{"formula": "Si", "sg": "Fd-3m", "case": "fully relaxed (111)[-1-12] shear deformation", "xc": "PBEsol", "remark": "not checked against measurements; in r2SCAN an instability sets in before the peak", "engineering shear strain γm corresponding to the stress maximum [%]": 22.9}
{"formula": "reduced-density amorphous InGaZnO4 (ρ = 5.24 g cm⁻³)", "case": "O atom (bonded to 1 In and 2 Ga; 3.44 Å from the defect) at an O vacancy (charge 0; the missing O was bonded to 2 Ga and 1 Zn; nearest metals Zn at 1.5 Å, Ga at 1.5 Å, Ga at 2.6 Å, In at 3.3 Å and In at 3.8 Å)", "xc": "r2SCAN", "remark": "such values missed their lab check; a learned potential made the glass; includes a lasting rearrangement of the glass", "¹⁷O quadrupolar coupling constant C_Q [MHz]": 3.10, "electric field gradient asymmetry parameter": 0.34}